Calculated properties

1. CaLaNiCu (Amm2, No. 38), (010) slab, 7.9 Å thick film: vdW-DF-cx (remark: doubtful: it includes the strain energy of another functional's geometry) specific surface energy 1.31 J/m^2
2. CsHIF7 (P-1, No. 2), (100) slab, 10.2 Å thick film: r2SCAN+SOC (remark: doubtful: it includes the strain energy of another functional's geometry) specific surface energy 0.18 J/m^2
3. LiBeN (P21/c, No. 14), (001) slab, 7.1 Å thick film: N12 specific surface energy 2.51 J/m^2
4. Sr2TiPtO6 (I4/m), (100) surface, 11.0 Å film: SevenNet-0+D3(BJ) (machine-learned potential) specific surface energy 1.31 J/m^2
5. Rh2In2Sn (P4/mbm), (100) surface, 7.1 Å film: HSE06 (remark: doubtful: it includes the strain energy of another functional's geometry) specific surface energy 1.32 J/m^2
6. AuCu5Sn6 (R-3, No. 148), (11-20) slab, 10.8 Å thick film: HSE06 (remark: doubtful: it includes the strain energy of another functional's geometry) specific surface energy 0.80 J/m^2
7. IrRh2Pt (R-3m, No. 166), (11-20) slab, 5.4 Å thick film: MS0 (remark: doubtful: it includes the strain energy of another functional's geometry) specific surface energy 2.89 J/m^2
8. Ti5Co4Al (P4/mmm, No. 123), (110) slab, 8.1 Å thick film: MACE-MPA-0 (machine-learned potential) specific surface energy 1.79 J/m^2
9. NiZnAl4 (I41/amd, No. 141), (110) slab, 8.2 Å thick film: BEEF-vdW (remark: doubtful: it includes the strain energy of another functional's geometry) specific surface energy 1.31 J/m^2
10. Pb3SnS4 (C2/m, No. 12), (010) slab, 6.2 Å thick film: r2SCAN specific surface energy 0.56 J/m^2
11. CaPdCd (Pnma), (001) surface, 8.4 Å film: r2SCAN specific surface energy 0.97 J/m^2
12. FrTl2Cl3 (I4/mmm), (100) surface, 4.7 Å film: r2SCAN specific surface energy 0.13 J/m^2
13. BaRh2Zn (R3m, No. 160), (11-20) slab, 10.9 Å thick film: r2SCAN+SOC specific surface energy 1.19 J/m^2
14. MgZrNi2Bi2 (I-42d), (110) surface, 10.9 Å film: PET-OMat-S (machine-learned potential) specific surface energy 1.06 J/m^2
15. Mg2C3 (Pnnm), (001) surface, 3.7 Å film: PBEsol specific surface energy 1.01 J/m^2
16. Ag2SnS2Te (Cmc21, No. 36), (100) slab, 12.3 Å thick film: PBEsol specific surface energy 0.18 J/m^2
17. Ti5Pt4Pd (P4/mmm), (110) surface, 7.9 Å film: HSE06 (remark: doubtful: it includes the strain energy of another functional's geometry) specific surface energy 2.13 J/m^2
18. KTlSe3 (Cmc21, No. 36), (110) slab, 6.0 Å thick film: r2SCAN+SOC (remark: doubtful: it includes the strain energy of another functional's geometry) specific surface energy 0.18 J/m^2
19. CaBiS2Br (C2/m), (010) surface, 6.0 Å film: PBEsol specific surface energy 0.67 J/m^2
20. Fe2Pt2Pd5 (C2/m), (010) surface, 3.8 Å film: PBEsol specific surface energy 2.09 J/m^2
21. LaPd5Ag2 (I4/mmm, No. 139), (100) slab, 6.2 Å thick film: r2SCAN specific surface energy 1.33 J/m^2
22. lautite (CuAsS), (110) slab, 5.3 Å thick film: SevenNet-0 (machine-learned potential) specific surface energy 0.34 J/m^2
23. CrIr2Zn (P4/mmm), (110) surface, 3.8 Å film: PBEsol specific surface energy 2.96 J/m^2
24. BaWN3 (C2/m, No. 12), (010) slab, 7.7 Å thick film: PBEsol specific surface energy 0.73 J/m^2
25. FrCuF3 (I4/mcm, No. 140), (100) slab, 13.3 Å thick film: vdW-DF2 specific surface energy 0.29 J/m^2
26. CsCrVCl6 (P312, No. 149), (11-20) slab, 12.4 Å thick film: r2SCAN specific surface energy 0.31 J/m^2
27. HgSn3SbAs (P21/m, No. 11), (010) slab, 4.1 Å thick film: MACE-MPA-0 (machine-learned potential) specific surface energy 0.20 J/m^2
28. HfNi2As2 (P-3m1), (11-20) surface, 7.9 Å film: r2SCAN specific surface energy 1.34 J/m^2
29. ZrNbSn (I4/mmm, No. 139), (100) slab, 8.0 Å thick film: PBEsol specific surface energy 2.13 J/m^2
30. La2ScTe2S2 (I4/mmm, No. 139), (100) slab, 11.9 Å thick film: MACE-MPA-0 (machine-learned potential) specific surface energy 0.42 J/m^2
31. ordered Cd0.25Zn0.75S (R3m, No. 160), (11-20) slab, 3.9 Å thick film: PET-OMAD-S+D3(BJ) (machine-learned potential) specific surface energy 0.60 J/m^2
32. RbNbS3 (Cmc21), (010) surface, 12.2 Å film: PBEsol specific surface energy 0.13 J/m^2